Calculated properties

R-3c Al2O3(11-23) on I4/mmm Ba4Sb2O(001) by r2SCAN+rVV10 with HSE06 band edges → valence-band offset (Al2O3 minus Ba4Sb2O) -4.38 eV, conduction-band offset (Al2O3 minus Ba4Sb2O) 2.86 eV
GaAs/Ge(110) heterojunction with Na incorporated interstitially at the interface, 1.46 × 10¹⁴ atoms per square centimeter by HSE06 → ΔE (main interface site → interstitial site in Ge interior) 0.12 eV, energy at an interstitial site in the interface with respect to the main interfacial site 0.00 eV, E_rel of an interstitial in the GaAs interior vs. the main interface site 0.15 eV